Pd3Se (I-4)
functional: LDA
remark: doubtful: it includes the strain energy of another functional's geometry
ΔEf: -0.1 eV atom⁻¹

Ca2FeO3Br (P4/nmm), nanosheet, 1L
functional: r²SCAN+rVV10
remark: not the ground state
ΔEf: -2.5 eV atom⁻¹

RbPdF6 (R-3m)
functional: r²SCAN+rVV10
ΔEf: -1.8 eV atom⁻¹

Y7Ni2Se2 (Imm2)
functional: PBEsol
ΔEf: -0.8 eV atom⁻¹